Computed values

- Ge (germanium), Fe at a substitutional site (Fe(Ge)), at the measured lattice, charge -2, spin 2, about D2d symmetry, nucleus: Fe with 4 Ge at 2.40 Å, part of the defect and with the most spin: HSE06 (remark: transition-metal guests' couplings missed their lab check; the orbital term is left out, and may be large) ⁵⁷Fe principal HFCC (least of the three by magnitude) -1.70 MHz, principal value of A(⁵⁷Fe) with the middle absolute value -1.70 MHz, largest-magnitude principal value of the ⁵⁷Fe hyperfine tensor -15.8 MHz, core spin-polarisation part of the isotropic HFCC a_iso of ⁵⁷Fe -27.4 MHz